monoclinic europium(III) phosphate
functional: HSE06+D3
isotropic shear modulus: 66.1 GPa
aggregate Young's modulus: 170 GPa
isotropic Poisson's ratio: 0.286
elastic tensor component C11: 268 GPa
elastic tensor component C12: 72.5 GPa
elastic tensor component C13: 82.1 GPa
experimental value: shear modulus = 63 GPa (monazite), Young's modulus = 162 GPa (monazite)